Q: What does HISS give for H_i close to the Ge(001)–HfO2 boundary (1.4 Å into the amorphous HfO2 from interface 2, the lower (001) face of Ge against HfO2, bonded to 1 O at charge +1, bonded to 2 Hf at charge -1) (remark: one site in one model; shallow levels aren't counted)?
A: The stable charge state throughout the Ge band gap is 1 e.